Simulation summary

crystal; space group; functional; density of electronic states g(E) within roughly 0.2 eV on either side of the Fermi level [states/eV per atom]
Sr2ScAlO6; Fm-3m; rSCAN; 0.759